Simulation summary

bare Cu(111) versus amorphous SiO2 with 4.1 OH per nm², initial uptake of (cyclopentadienyl)tris(dimethylamido)hafnium after the inhibitor pyrrole (100 Pa; a full layer wherever it stays), precursor at 10 Pa / transition-state theory on rev-vdW-DF2//r2SCAN+rVV10 (no better than guessing on published processes) (remark: this method missed its lab check on sticking probabilities; first steps on ideal surfaces, not a film's selectivity; one patch of a glass that a learned potential made; the slab has a lower form; this approach missed its lab check on selectivity; uptake on Cu(111) is rough; uptake on SiO2 is rough) / log10(R_Cu(111)/R_SiO2) for uptake at 150 °C: -1.6 / log10(R_Cu(111)/R_SiO2) for uptake at 250 °C: -2.5 / log10(R_Cu(111)/R_SiO2) for uptake at 350 °C: -3.1
β-ZrF4(100) with one added ZrF4 unit, reaction Zr* + 4 F* + 2 NH3(g) → ZrF4(NH3)2(g) at the added Zr atom (originally bonded to 6 F), 1.54 nm² cell / rev-vdW-DF2//r2SCAN+rVV10 (remark: not checked against measurements) / overall ΔE per removed atom: -0.34 eV
c-indium(III) oxide, point defect Cr_In, charge +1, spin 1, on the In site with 6 O at a mean 2.19 Å, about C2 symmetry, nucleus: In with 6 O at 2.11 to 2.26 Å, 3.83 Å from the atom with the most spin, mean of 2 alike / PBEsol on HSE06 geometries (remark: the isotropic part lacks core polarization) / A_iso(¹¹⁵In): 16.5 MHz / anisotropic ¹¹⁵In hyperfine interaction constant b (A∥ = a + 2b): -0.44 MHz
free-standing (001) slab of tetragonal (P42/nmc) ZrO2 with 6 cation layers, indexed on a 3.6 × 3.6 × 5.2 Å cell, at -3% biaxial strain, bare / r2SCAN+rVV10 (remark: not checked against measurements) / bulk stress σxx at the same strain (x along the 4.93 Å in-plane cell edge, tension positive): -19.19 GPa / in-plane stress perpendicular to the 4.93 Å cell edge in the bulk crystal at the same strain (tensile positive): -19.19 GPa / magnitude of the in-plane shear stress along the 4.93 Å cell edge in the bulk crystal at the same strain: 0.05 GPa / longitudinal surface stress along the 4.93 Å edge of the surface cell (negative if compressive): 3.70 N/m / τ⊥ (surface stress normal to the 4.93 Å cell edge, tension positive): 3.71 N/m / magnitude of the shear component of the surface stress along the 4.93 Å axis: 5.64 N/m
amorphous Si36F8O68 representing fluorosilicate glass (SiOF) with 7 at.% F, reaction Si-O + HF → Si-F + H-O of one molecule with one Si-O bond, at one 1.62 Å bond picked for a low transition state, with the attacked Si bonded to 1 F and 3 O, and the leaving O to 2 Si at an angle of 122° to the bond / r2SCAN+rVV10 (remark: the glass is a bond-switching model) / ΔZPE of the pre-reaction complex (vs. free molecule + bare glass): 0.08 eV
dissociation of adsorbed BH3 into adsorbed BH2 and H on Ru(10-15) / r2SCAN+rVV10//rev-vdW-DF2 (remark: not checked against measurements) / reaction energy with each species adsorbed separately: -0.49 eV
interstitial oxygen in a monoclinic HfO2(010) stack between TiN(001) electrodes, enriched by 3.7 O per nm², 2.3 Å inside the electrode from interface 1, 9.4×10¹³ per cm² / r2SCAN (remark: one site in one model; the defect moves or rebonds away from this site) / closest-neighbor bond length of the O atom, to Ti: 2.05 Å / charge state of the O atom by Bader charge partitioning: -1.39 e
Al3Sc (scandium trialuminide) [Pm-3m], L12 structure, in tension along [110], other stresses relaxed / RPBE / true stress σ at a tensile strain of 1%: 1.58 GPa / true stress σ at a tensile strain of 2.5%: 3.63 GPa / true stress σ at a tensile strain of 5%: 6.06 GPa / true stress σ at a tensile strain of 7.5%: 7.17 GPa / true stress σ at a tensile strain of 10%: 7.58 GPa / true stress σ at a tensile strain of 12.5%: 8.27 GPa
Ru(C2H4) + CO dissociation channel of the isolated Ru(C2H4)(CO) molecule / PBE0-D3(BJ)//ωB97X-D3(BJ) (remark: not checked against measurements; a ground state's spin is unsure) / BDE(0 K): 2.05 eV
reaction Ti(N(CH3)2)2* → Ti(CH3NCH2)(N(CH3)2)* + H* on Si/Ti-terminated C54-TiSi2(131) (axes a < b < c) / RPBE//rev-vdW-DF2 (remark: this method puts whole depositions too far uphill) / reaction energy with each species adsorbed separately: 0.21 eV
polar orthorhombic (Pca21) ZrO2 with Gd on 12.5% of the cation sites, Ti on 6.25% of the cation sites and compensating vacancies on 3.12% of the O sites, stress-free, one quasi-random Zr26Gd4Ti2O62 cell, uniform polarization reversal with oxygen crossing the cation planes, through Pbcm / PBEsol (remark: the same calculation in r2SCAN+rVV10 missed its lab check; the polar phase is strongly distorted; real films switch at far lower fields) / forward intrinsic coercive field (maximum-slope estimate from the switching path): 14.9 MV/cm / intrinsic Ec from the steepest slope of the path (backward): 21.8 MV/cm
amorphous phase of InGaZnO4 (3 K/ps quench), H atom (neighbours In at 1.82 Å (which has 4 O); nearest O at 2.57 and 2.75 Å) at interstitial H (charge -1; as H on metal; nearest metals In at 1.8 Å, Ga at 2.7 Å, Zn at 2.9 Å, Ga at 2.9 Å and In at 2.9 Å) / r2SCAN (remark: such values missed their lab check, which had only other elements; a learned potential made the glass; usually not the lowest form at this charge; includes a lasting rearrangement of the glass) / ²H C_Q: 0.044 MHz / EFG asymmetry parameter η: 0.15
gas-phase electron-impact dissociative ionization Al(O2CH)3 + e⁻ → O2CH⁺ (rearranged) + Al(O2CH)2 + 2e⁻ / r2SCAN-D4//ωB97X-D3(BJ) (remark: not checked against measurements) / Eth (thermochemical, 0 K): 13.45 eV
amorphous Al2O3 with 7.2 F per nm², surface Al atom (bonded to F and 3 O, and to N of the adsorbate; 1.6 Å below the adsorbate-free surface's top heavy atom) beside intact adsorbed SiH(NMe2)3, coverage 0.90 per nm² / PBEsol ΔSCF on r2SCAN+rVV10 geometries (remark: its lab check passed, but had no case like this; one small patch, and a learned potential made the glass; the surface is metastable, as it has a lower form; its calibration, in a metal, may not carry over) / Al 2p3/2 core-level binding energy (CLBE, from the surface's pre-adsorption vacuum level, aligned to one measured peak): 81.22 eV
the reaction AlBrCl2* → AlCl2* + Br* on Al-terminated γ-TiAl(110) / harmonic transition-state theory on r2SCAN+rVV10//rev-vdW-DF2 (remark: the same calculation in rev-vdW-DF2 missed its lab check on barriers; the slab's lower magnetic state isn't used) / log10(kf/s⁻¹) at 200 °C: 10.9 / log10(kf/s⁻¹) at 300 °C: 11.2 / log10(kf/s⁻¹) at 400 °C: 11.4 / log10 of the site-normalized backward rate constant in s⁻¹ at unit coverages, 300 °C: 11.7 / log10 of the reactive sticking coefficient at 300 °C: 0.0
second transition state in the aqueous oxidation of the Si-Si bond of Si(SiH3)F2-SiH3 (a cluster model of silicon) by H2O2 with NH3, 3 further explicit waters, etchant at 1 mol/L, its parts already together, multistep oxidation; at this point: Si-O forms, Si-Si breaks and O-O breaks / B3LYP-D4/C-PCM / Si-Si bond distance (bond to the leaving group): 2.464 Å / magnitude of the imaginary wavenumber: 423 cm-1
transformation of HOCl plus SiH(SiH3)3 into HCl plus Si(OH)(SiH3)3 under aqueous conditions, undissociated molecules at 1 mol/L in pure water, no explicit solvent / PBE0-D3(BJ)/SMD//B3LYP-D4 (remark: checked against only a few measurements) / reaction free energy at 25 °C: -302.2 kJ mol⁻¹
4H-silicon carbide, point defect Hg_Si, on the hexagonal site of Si, net spin 3 μB at charge +1 and 2 μB at charge 0 / HISS (remark: such values missed their lab check) / relaxation energy in charge state +1, from the equilibrium geometry of charge state 0: 0.30 eV / mean number of phonons emitted (Huang–Rhys factor) on relaxing in charge state +1 from the charge 0 geometry: 6.8 / effective phonon energy ħΩ in charge state +1, along the +1/0 configuration coordinate: 34 meV / relaxation energy in charge state 0, from the equilibrium geometry of charge state +1: 0.32 eV / mean number of phonons emitted (Huang–Rhys factor) on relaxing in charge state 0 from the charge +1 geometry: 7.0 / effective phonon energy ħΩ in charge state 0, along the +1/0 configuration coordinate: 37 meV
amorphous Ga-Zn-O with Ga:Zn = 1:5, O atom (bonded to 2 Ga and 2 Zn; 3.46 Å from the defect) at an O vacancy (charge +2; the missing O was bonded to 1 Ga and 2 Zn; nearest metals Zn at 2.0 Å, Ga at 2.0 Å, Zn at 2.5 Å, Zn at 3.2 Å and Ga at 3.2 Å) / LAK on r2SCAN geometries (remark: such values missed their lab check; a learned potential made the glass) / ¹⁷O quadrupolar coupling constant C_Q: -2.29 MHz
dissociation of adsorbed CCHCHCHC into adsorbed CCHCHCC and H on Ir(211) / rev-vdW-DF2 (remark: this method missed its lab check) / barrier height from the adsorbed reactant to the transition state: 0.83 eV
substrate-free HfO2 film with a thickness of 8 cation layers, cut parallel to the (101) plane of the polar Pca21 crystal, polar axis c, 1×2 cell, with 1 × (OH⁻ added on the positive face and H⁺ added on the negative face) per 73 Å² cell / PBEsol on r2SCAN+rVV10 geometries (remark: not checked against measurements; sensitive to the arrangement of H) / vacuum level of the positively polarized surface relative to the negatively polarized surface: -0.86 eV
one nickel atom incorporated on the silicon sublattice in the outermost plane of the silicon-terminated (110) face of Mo3Si / rev-vdW-DF2 / height of the nickel atom over the uppermost atoms of the pristine surface: 0.01 Å / displacement Δr of Ni from its nominal lattice site: 0.04 Å / shortest Ni–Mo distance: 2.47 Å / Ni Bader charge: -0.42 e / maximum relaxation distance of any host atom: 0.10 Å
amorphous WO3, OH coverage 4.1 nm⁻² (native WOx model), MoO2Cl2 adsorbed on a full inhibitor layer of acetic acid (bound by AcOH + OH* → C2H3O2* + H2O; 3.4 per nm²), 1.46 nm² cell / ωB97M-V//r2SCAN+rVV10 (remark: not checked against measurements; one patch of a glass that a learned potential made) / energy of molecular adsorption, with negative values meaning bound: -0.94 eV
WSi2 (tungsten disilicide) [I4/mmm], randomly distributed substitutional W on Si sites, 5.8 per 100 lattice sites, or 9% of the Si sites / PBEsol / typical dNN(W–W): 2.74 Å / typical nearest-neighbor distance from W to Si: 2.58 Å / typical dNN(Si–Si): 2.60 Å